Task: estimate the B2GP-PLYP-D3(BJ)//ωB97X-D3(BJ) result for the gas-phase dissociation Ir(C5Me5)(CO)2 → Ir(C5Me5)(CO) + CO (remark: not checked against measurements; a ground state's spin is unsure).
Answer: ΔE$_{diss}$(0 K) 3.15 eV

Task: estimate the r2SCAN-D4//ωB97X-D3(BJ) result for the dissociation of gaseous TeCl(NH$_{2}$) into TeCl and NH$_{2}$ (remark: not checked against measurements).
Answer: ΔE$_{diss}$(0 K) 2.23 eV